{"compound": "ordered W0.5Mo0.5Se2", "system": "two-dimensional (2D) nanosheet, +3% equibiaxial in-plane strain", "method": "DFT (r2SCAN)", "ionization potential (IP) [eV]": 5.49}
{"compound": "MoSe2", "system": "two-dimensional (2D) nanosheet, -0.5% equibiaxial in-plane strain", "method": "DFT (PBEsol)", "ionization potential (IP) [eV]": 5.33}
{"compound": "ordered In0.5Ga0.5S", "system": "two-dimensional (2D) nanosheet, same cell size and shape as InGaSe2", "method": "DFT (PBEsol)", "remark": "doubtful", "ionization potential (IP) [eV]": 6.21}
{"compound": "InS", "system": "two-dimensional (2D) nanosheet, uniaxial ΔL/L0 = -1.6% along the in-plane direction orthogonal to a shortest lattice vector", "method": "hybrid DFT (HSE06)", "ionization potential (IP) [eV]": 6.92}